Computed values

According to r2SCAN+rVV10, the reaction P-O + HF → P-F + H-O of one molecule with one P-O bond in BPSG dielectric containing three boron and two phosphorus atoms per 14 silicon atoms (represented by Si₂₈B₆P₄O₇₅) (P–O scission at a site chosen as representative, 1.57 Å bond, target P bound to 4 O, leaving-group O shared by 1 P and 1 Si with a bridging angle of 134°) (remark: not checked against measurements; the glass is a bond-switching model) has an energy of the pre-reaction complex relative to the gas-phase molecule and the bare glass of -0.66 eV. According to DD-PBE0 on HSE06 geometries, a pair made of F in an interstitial position and H in an interstitial position in baddeleyite-type HfO₂ (charge +1, spin 1/2, about C1 symmetry, nucleus: O with 1 F at 2.12 Å, 3 Hf at 2.17 to 2.22 Å and 1 O at 2.23 Å, with the most spin) has a ¹⁷O hyperfine coupling (Axx + Ayy + Azz)/3 of -62.4 MHz, a uniaxial hyperfine constant b of the oxygen-17 nucleus (A∥ = a + 2b) of -113 MHz, a nuclear quadrupole coupling constant of ¹⁷O of -11.2 MHz and an integrated spin magnetization in the atom's Voronoi volume of 0.703 electrons.